DFT results

## B solutes at the symmetric Σ3 (111)[1-10] tilt boundary in bcc W, interstitial site, solute coverage 5.75 atoms/nm²
r²SCAN results
minimum B–W separation: 2.20 Å
Bader charge qB of the B impurity: -1.07 e
grain boundary expansion relative to the clean boundary, measured along the boundary normal: 0.15 Å